## LuYS<sub>2</sub>Te (space group #5)
B3LYP results
remark: doubtful: it includes the strain energy of another functional's geometry
energy of mixing from Lu2S2Te and Y2S2Te in the Immm structure: 0.887 meV/atom